Simulation summary

1. IrRe3 in I4/mmm, no. 139, biaxial ε∥ = -1%, (001) plane: PBEsol average volume per atom 14.2 Å^3/atom
2. ordered Ge0.5Si0.5O2 in C222_1, no. 20: PET-OMat-S (machine-learned potential) average volume per atom 15.3 Å^3/atom
3. ordered CdS0.5Se0.5 in P4/mmm, no. 123: PBEsol average volume per atom 21.1 Å^3/atom
4. Ni3RuSi8 in Cmmm, no. 65: GFN1-xTB (tight binding) average volume per atom 15.2 Å^3/atom
5. ZnSiN2 in R3m: PET-OMAD-S (machine-learned potential) average volume per atom 10.5 Å^3/atom
6. LiO6Sr3V in R-3c, no. 167: PBE+U average volume per atom 13.6 Å^3/atom
7. TiSiO4 in R3m: r2SCAN average volume per atom 20.3 Å^3/atom
8. ScInN2 in R-3m, +1% biaxial strain in the (0001) plane: PBE average volume per atom 12.5 Å^3/atom